DFT results

[r2SCAN] TiAlN2 (I41/amd, #141), vacancy-assisted Bi migration, atomically ordered alloy, impurity substituting for nitrogen and paired with a vacant nitrogen site (remark: this method missed its lab check): diffusion activation energy at constant vacancy concentration = 2.37 eV
[RPBE on r²SCAN geometries] WC (P-6m2), Ta migration by the vacancy mechanism, on W's site, paired with a vacancy of W (remark: the same calculation in r2SCAN missed its lab check): diffusion activation energy at constant vacancy concentration = 3.58 eV
[r2SCAN] Ru2Al3 (I4/mmm, #139), vacancy-assisted Y migration, occupying the Al lattice site, associated with a missing Al atom (remark: this method missed its lab check; an upper bound): diffusion activation energy at constant vacancy concentration = 1.40 eV
[PBEsol on r²SCAN geometries] Ti2AlC (P63/mmc, #194), vacancy-assisted Re migration, occupying the Al lattice site, associated with a missing Al atom (remark: the same calculation in r2SCAN missed its lab check): diffusion activation energy at constant vacancy concentration = 0.59 eV
[r2SCAN] tantalum hemicarbide (Ta2C) (P-3m1, #164), vacancy-assisted vanadium migration, occupying the Ta lattice site, associated with a missing Ta atom (remark: this method missed its lab check): diffusion activation energy at constant vacancy concentration = 3.18 eV
[PBEsol on r²SCAN geometries] titanium disilicide (TiSi2) (Cmcm, #63), vacancy-assisted Os migration, Ti-site substitution plus Ti vacancy, a < c < b cell convention (remark: the same calculation in r2SCAN missed its lab check; an upper bound): diffusion activation energy at constant vacancy concentration = 4.27 eV
[r2SCAN] tantalum monocarbide (TaC) (Fm-3m, #225), vacancy-assisted Be migration, occupying the C lattice site, associated with a missing C atom (remark: this method missed its lab check): diffusion activation energy at constant vacancy concentration = 2.76 eV
[r2SCAN] hafnium monocarbide (HfC) (Fm-3m, #225), vacancy-assisted Sb migration, occupying the Hf lattice site, associated with a missing Hf atom (remark: this method missed its lab check; a lower path may be missing): diffusion activation energy at constant vacancy concentration = 3.38 eV
[optB86b-vdW on r²SCAN geometries] RhAl (Pm-3m), Os migration by the vacancy mechanism, starting from Os on Al's site and a vacancy of Al, whose lowest pair has Os moved to Rh's site (remark: the same calculation in r2SCAN missed its lab check; an upper bound): diffusion activation energy at constant vacancy concentration = 1.75 eV
[optB86b-vdW on r²SCAN geometries] CoSi2 (Fm-3m), Zn migration by the vacancy mechanism, on Si's site, paired with a vacancy of Si (remark: the same calculation in r2SCAN missed its lab check; a structure wasn't relaxed in its final electronic state; an upper bound): diffusion activation energy at constant vacancy concentration = 1.25 eV
[optB86b-vdW on r²SCAN geometries] ScAl (Pm-3m, #221), vacancy-assisted In migration, occupying the Al lattice site, associated with a missing Al atom (remark: the same calculation in r2SCAN missed its lab check; an upper bound): diffusion activation energy at constant vacancy concentration = 2.42 eV
[optB86b-vdW on r²SCAN geometries] NbC (Fm-3m), Zn migration by the vacancy mechanism, on Nb's site, paired with a vacancy of Nb (remark: the same calculation in r2SCAN missed its lab check): diffusion activation energy at constant vacancy concentration = 4.43 eV
[optB86b-vdW on r²SCAN geometries] Ni2Si (Pnma), Li migration by the vacancy mechanism, on Ni's site, paired with a vacancy of Ni, axes b < a < c (remark: the same calculation in r2SCAN missed its lab check): diffusion activation energy at constant vacancy concentration = 1.20 eV
[optB86b-vdW on r²SCAN geometries] tantalum mononitride (TaN) (P-62m, #189), vacancy-assisted Cu migration, occupying the Ta lattice site, associated with a missing Ta atom (remark: the same calculation in r2SCAN missed its lab check; may not be converged with the cell's size): diffusion activation energy at constant vacancy concentration = 3.88 eV
[RPBE on r²SCAN geometries] RuSi (Pm-3m), Cr migration by the vacancy mechanism, on Si's site, paired with a vacancy of Si (remark: the same calculation in r2SCAN missed its lab check): diffusion activation energy at constant vacancy concentration = 3.48 eV
[r2SCAN] Mo3Si (Pm-3n), Cr migration by the vacancy mechanism, on Mo's site, paired with a vacancy of Mo (remark: this method missed its lab check): diffusion activation energy at constant vacancy concentration = 2.65 eV
[optB86b-vdW on r²SCAN geometries] zirconium diboride (ZrB2) (P6/mmm, #191), vacancy-assisted La migration, occupying the Zr lattice site, associated with a missing Zr atom (remark: the same calculation in r2SCAN missed its lab check; may not be converged with the cell's size): diffusion activation energy at constant vacancy concentration = 5.76 eV
[RPBE on r²SCAN geometries] Ta2AlC (P63/mmc, #194), vacancy-assisted Li migration, occupying the Al lattice site, associated with a missing Al atom (remark: the same calculation in r2SCAN missed its lab check): diffusion activation energy at constant vacancy concentration = 0.92 eV
[PBEsol on r²SCAN geometries] zirconium monocarbide (ZrC) (Fm-3m, #225), vacancy-assisted Na migration, occupying the Zr lattice site, associated with a missing Zr atom (remark: the same calculation in r2SCAN missed its lab check): diffusion activation energy at constant vacancy concentration = 2.57 eV
[RPBE on r²SCAN geometries] tungsten semicarbide (W2C) (P-31m, #162), vacancy-assisted Li migration, occupying the W lattice site, associated with a missing W atom (remark: the same calculation in r2SCAN missed its lab check): diffusion activation energy at constant vacancy concentration = 2.99 eV
[optB86b-vdW on r²SCAN geometries] niobium trialuminide (NbAl3) (I4/mmm, #139), vacancy-assisted Be migration, occupying the Al lattice site, associated with a missing Al atom (remark: the same calculation in r2SCAN missed its lab check): diffusion activation energy at constant vacancy concentration = 1.21 eV
[RPBE on r²SCAN geometries] RuTi (Pm-3m, #221), vacancy-assisted Fe migration, occupying the Ti lattice site, associated with a missing Ti atom (remark: the same calculation in r2SCAN missed its lab check; an upper bound): diffusion activation energy at constant vacancy concentration = 2.58 eV
[r2SCAN] rhodium silicide (RhSi) (Pnma, #62), vacancy-assisted Cu migration, Si-substitutional, in a pair with V_Si, axes chosen so that c > a > b (remark: this method missed its lab check): diffusion activation energy at constant vacancy concentration = 0.33 eV